Q: What does HSE06@PBE give for V_O⁰ (site 1 of 3) in Al₂O₃ (R3m) (35-atom cell)?
A: The calculated widest band gap in the vicinity of the Fermi level is 4.609 eV and the calculated E_LUMO − E_HOMO is 4.609 eV.
When undoped Al2O3 (phase not stated) is measured, the band gap is 8.7 eV.

Task: estimate the DFT (PBEsol) result for I substituting for Se in ZrSiSe (P4/nmm) (1 in 8).
Answer: unit-cell parameter a 3.552 angstrom, average of the 4 shortest interatomic distances from the doping site 2.934 angstrom and per-atom volume change ΔV/V_0 7.874 %

Q: What does SCAN give for a neutral Se-on-Te antisite (site 5 of 5) in Sb6Se4Te5 (P1) (30-atom cell, from the pure elements) (remark: doubtful: it includes the strain energy of another functional's geometry)?
A: The energy of formation is -0.47 eV.

Q: What does DFT (PBEsol) give for a (100) film of MoO2 (about 9 Å thick, with S for the outermost O) (remark: doubtful)?
A: The magnetic moment per atom is 0.32 μB per atom.

Task: estimate the DFT (PBE) result for Pb₂SnS₂Te(112̄0) surface (P3m1) (8.7 Å film).
Answer: mean nearest-neighbour (NN) spacing 2.756 angstrom, height difference between the highest and lowest nuclei in the film 6.942 angstrom and smallest interatomic separation 2.627 angstrom

Q: What does WC give for ScRuP (P6̄2m)?
A: The DOS within ~0.4 eV of E_F is 0.380 states/eV per atom.

Task: estimate the revPBE result for V_Cd⁰ (next to 1 S and 3 Se) in ordered CdS₀.₅Se₀.₅ (P3m1) (32-atom cell) (remark: doubtful).
Answer: total magnetization of the cell 0.146 Bohr magnetons and largest on-site spin moment 0.052 Bohr magnetons

Q: What does DFT (PBE) give for beta-Ge₃N₄(0001) surface (P6₃/m) (7.8 Å film)?
A: The ionization potential is 5.94 eV.

Task: estimate the PBE+D3 result for Si_C⁰ (next to 3 Ge and 1 Si) in Si₂CGe (R3m) (32-atom cell).
Answer: DOS within ~0.4 eV of E_F 0.150 states/eV per atom

Q: What does DFT (PBEsol) give for BaPbHfZrO₆ (Pmmm)?
A: The maximum phonon frequency at Γ (simulation cell) is 798.7 cm^-1.

Task: estimate the DFT (PBE) result for In₂GaAl₅N₈ (P3m1).
Answer: unit-cell parameter a 3.242 angstrom and length of lattice vector c 21.21 angstrom

Task: estimate the DFT (PBE) result for NaLi2N3C3O3 (Cm).
Answer: electron band mass 0.68 m0

Task: estimate the PBE+D3(BJ) result for Gaᵢ⁰ in ordered GaSe₀.₇₅S₀.₂₅ (P3m1) (32-atom cell).
Answer: calculated widest band gap in the vicinity of the Fermi level 0.867 eV and calculated E_LUMO − E_HOMO 0.000 eV

Q: What does HSE06 hybrid DFT give for the (0001) surface of α-quartz SiO2 (P3221) (9.1 Å film)?
A: The electron affinity (EA) is 4.06 eV.
When SiO2 (phase not stated) is measured, the electron affinity is 0.9 eV.

Task: estimate the DFT-LDA result for CuRh₂Se₄ (I4₁/amd).
Answer: DOS within ~0.4 eV of E_F 0.439 states/eV per atom

Q: What does r2SCAN meta-GGA give for HfSnO₄(110) surface (I4₁md) (4.8 Å film)?
A: The surface energy γ is 1.49 J/m².

Task: estimate the Stillinger-Weber (force field) result for Zn₄SSeTe₂ (Cm).
Answer: mean atomic volume 24.9 Å3/atom

Task: estimate the LAK result for Sn₂Si₂CGe₃ (Pm) (remark: doubtful: it includes the strain energy of another functional's geometry).
Answer: E_form 0.29 eV atom⁻¹

Q: What does DFT (PBEsol) give for zinc-blende AlAs(110) surface (10.1 Å film)?
A: The electron affinity (EA) is 4.60 eV.
When AlAs (F-43m) is measured, the electron affinity is 3.5 eV (300 K).

Task: estimate the MACE-MPA-0 (machine-learned potential) result for ScInGa2O6 (R3).
Answer: E_form -2.31 eV atom⁻¹

Task: estimate the DFT (PBEsol) result for Pt_Ga⁰ in PtInGa (F4̄3m) (24-atom cell).
Answer: DOS within ~0.4 eV of E_F 0.365 states/eV per atom

Q: What does DFT (PBE) give for CoMg₃ZnO₅ (Imm2)?
A: The average distance from Mg to its 6 nearest neighbors is 2.124 angstrom.

Task: estimate the DFT-LDA result for Se_Cl in K₂O₆BrCl (R3m) (1 in 4) (remark: doubtful: it includes the strain energy of another functional's geometry).
Answer: energy of substitution -0.83 eV

Task: estimate the SCAN result for ordered Cd₀.₂₅Mg₀.₇₅F₂ (C2/m).
Answer: calculated widest band gap in the vicinity of the Fermi level 6.026 eV and calculated E_LUMO − E_HOMO 6.026 eV

Task: estimate the r2SCAN+rVV10 result for Br substituting for S (site 1 of 4) in Mo3ReS8 (Pmm2) (12.5% Br).
Answer: DOS within ~0.4 eV of E_F 0.445 states/eV per atom

Task: estimate the DFT (PBEsol) result for BaPbAlTaO6 (F-43m).
Answer: mean atomic volume 12.3 Å3/atom

Q: What does PBE+rVV10L give for alpha-LaC₂?
A: The calculated band gap E_g is 0.00 eV.
Measurements on LaC2 (I4/mmm) find a band gap of 0 eV (tI6 (CaC2 type), a metal, no gap).

Q: What does SCAN give for B3 AlSb(110) surface (13.1 Å film) (remark: doubtful: it includes the strain energy of another functional's geometry)?
A: The surface energy γ is 0.69 J/m².

Q: What does DFT (PBEsol) give for CoPdSi₂(001) surface (P2₁) (9.2 Å film)?
A: The calculated band gap E_g is 0.00 eV.

Task: estimate the r2SCAN meta-GGA result for the (11-20) surface of InAlAsP (P3m1) (6.2 Å film).
Answer: surface energy γ 0.74 J/m²

Q: What does SevenNet-l3i5 (machine-learned potential) give for an ultrathin sheet of Ti₃WTe₆S₂?
A: The alloy formation energy referenced to the corresponding W₂Te₃S and Ti₂Te₃S sheets is 24.78 meV/atom.

Q: What does r2SCAN+D3(BJ)-ATM+SOC give for Ta₂NbN₃ (R32)?
A: The E_form is -1.38 eV atom⁻¹.